{"compound": "α-Al2O3", "space_group": "R-3c", "system": "Re on Al's site, net spin 1 μB at charge -3 and 0 μB at charge -4", "method": "r2SCAN", "remark": "one charge is never the lowest (negative U); an unsure charge correction; such values missed their lab check", "energy released on relaxing charge state -3 from the equilibrium geometry of charge state -4 to its own [eV]": 1.32, "SHR in charge state -3, from the geometry of charge state -4": 35, "effective phonon energy ħΩ in charge state -3, along the -3/-4 configuration coordinate [meV]": 29, "energy released on relaxing charge state -4 from the equilibrium geometry of charge state -3 to its own [eV]": 1.25, "SHR in charge state -4, from the geometry of charge state -3": 27, "effective phonon energy ħΩ in charge state -4, along the -3/-4 configuration coordinate [meV]": 36}
{"compound": "wurtzite ZnO", "system": "Ga replacing Zn neighboring a missing Zn atom, net spin moment: 2 μB for charge +1, 1 μB for charge 0", "method": "DD-r2SCAN", "remark": "such values missed their lab check", "energy released on relaxing charge state +1 from the equilibrium geometry of charge state 0 to its own [eV]": 0.77, "SHR in charge state +1, from the geometry of charge state 0": 25, "effective phonon energy ħΩ in charge state +1, along the +1/0 configuration coordinate [meV]": 26, "energy released on relaxing charge state 0 from the equilibrium geometry of charge state +1 to its own [eV]": 0.96, "SHR in charge state 0, from the geometry of charge state +1": 27, "effective phonon energy ħΩ in charge state 0, along the +1/0 configuration coordinate [meV]": 31}
{"compound": "wurtzite GaN", "space_group": "P63mc", "system": "Fe on Ga's site next to interstitial F, net spin 4 μB at charge 0 and 5 μB at charge -1", "method": "HISS", "remark": "the same atoms are lower as another defect; such values missed their lab check", "energy released on relaxing charge state 0 from the equilibrium geometry of charge state -1 to its own [eV]": 0.59, "SHR in charge state 0, from the geometry of charge state -1": 10, "effective phonon energy ħΩ in charge state 0, along the 0/-1 configuration coordinate [meV]": 53, "energy released on relaxing charge state -1 from the equilibrium geometry of charge state 0 to its own [eV]": 0.73, "SHR in charge state -1, from the geometry of charge state 0": 12, "effective phonon energy ħΩ in charge state -1, along the 0/-1 configuration coordinate [meV]": 54}
{"compound": "zinc-blende SiC", "system": "W replacing Si, net spin moment: 1 μB for charge +1, 2 μB for charge 0", "method": "HSE06", "remark": "such values missed their lab check", "energy released on relaxing charge state +1 from the equilibrium geometry of charge state 0 to its own [eV]": 0.31, "SHR in charge state +1, from the geometry of charge state 0": 3.7, "effective phonon energy ħΩ in charge state +1, along the +1/0 configuration coordinate [meV]": 77, "energy released on relaxing charge state 0 from the equilibrium geometry of charge state +1 to its own [eV]": 0.30, "SHR in charge state 0, from the geometry of charge state +1": 3.6, "effective phonon energy ħΩ in charge state 0, along the +1/0 configuration coordinate [meV]": 75}
{"compound": "alpha-quartz SiO2", "space_group": "P3221", "system": "S replacing O neighboring Zr replacing Si, net spin moment: 1 μB for charge +1, 0 μB for charge 0", "method": "r2SCAN", "remark": "it has rearranged away from the named sites; such values missed their lab check", "energy released on relaxing charge state +1 from the equilibrium geometry of charge state 0 to its own [eV]": 1.35, "energy released on relaxing charge state 0 from the equilibrium geometry of charge state +1 to its own [eV]": 1.42}